DFT results

Within MACE-MPA-0 (machine-learned potential), cubic CrO4Re (P-43m) is found to have a Hill shear modulus of 13.00 GPa, a polycrystalline Young's modulus (Hill) of 36.14 GPa, a C11 of 65.82 GPa, a C12 of 49.44 GPa, a C44 of 17.72 GPa and an isotropic Poisson ratio (VRH) of 0.390.

Within DFT (PBE), the (11-20) face of rhombohedral ordered Sn0.5Ge0.5Sb (R3m) (film 9.7 angstroms in thickness) is found to have an electron work function of 4.4 eV.

Within DFT (PBEsol), the (0001) face of hcp Fe (P6_3/mmc) (film 3.8 angstroms in thickness) (remark: doubtful) is found to have an electron work function of 4.0 eV. Experiment gives Fe (Im-3m) a work function of 4.81 eV.

A neutral missing Sb atom in rhombohedral InNi2O6Sb (R3) (40-atom supercell) was studied in TPSS (remark: not the ground state), where its total spin moment ms of the cell equals 11 μ_B and its maximum site-projected spin moment equals 1.536 μ_B.

N substituting for O (next to 3 O, 2 Ta and 2 Y) in YTaO4 (P21) (1 in 16) was studied in DFT (PBEsol), where its substitution energy E_sub equals 5.1 eV.

Substitutional Al on the Fe site in tetragonal CdFe2O4 (I4_1/amd) (1 out of 8) was studied in DFT (PBEsol), where its a-axis length equals 6.023 Å, its unit-cell edge length c equals 8.841 Å, its average distance from the dopant site to its 6 nearest neighbors equals 1.930 Å and its per-atom volume change ΔV/V0 equals -1.056 %.

The (001) face of orthorhombic Al4Ti (Immm) (film 7.0 angstroms in thickness) was studied in DFT (PBE), where its electron work function equals 4.6 eV.

monoclinic Al2In2S5Se (C2) was studied in PET-MAD-S 1.6 (machine-learned potential), where its volume per atom equals 20 Å³/atom.

Within DFT (PBE), a neutral Co-on-Fe antisite in MoFeCo2P2 (P-62m) (36-atom cell, from the pure elements) is found to have a formation energy of 0.1 eV.

Within r2SCAN+D3(BJ), substitutional F on the O site in tetragonal BaO2 (25% F-doped) is found to have a total spin moment ms of the cell of 1 μ_B and a maximum site-projected spin moment of 0.511 μ_B.

A sheet of Al2GaIn3Se6 was studied in SevenNet-0 (machine-learned potential), where its highest Γ-point phonon frequency of the simulation cell equals 343.0 cm^-1.

Within PET-OMat-S (machine-learned potential), rhombohedral Cu3S3SeTa (R3m) is found to have a vt (polycrystal) of 2.117 km s⁻¹ and a Debye temperature ΘD from the average sound velocity of 250.9 K.